{"compound": "Hf2Ti2BiSb", "space_group": "I4mm", "method": "revTPSS", "N(E) within ~0.4 eV of E_F [states/eV per atom]": 0.720}
{"compound": "Ta2NiAl3", "space_group": "P63/mmc", "system": "at 5 GPa", "method": "r2SCAN+rVV10", "N(E) within ~0.4 eV of E_F [states/eV per atom]": 0.396}